With r2SCAN on HSE06 geometries, we obtain for the (V_B + C_B) complex in h-BN (P6₃/mmc) (at the measured lattice, charge -1, spin 1/2, about Cs symmetry, nucleus: B with 3 N at 1.39 to 1.50 Å, 1.39 Å from the atom with the most spin) (remark: in a test radical the isotropic part was over 25% off the all-electron value) an isotropic ¹¹B hyperfine coupling a of 1.45 MHz and an axial ¹¹B hyperfine coupling b (A∥ = a + 2b) of 5.38 MHz.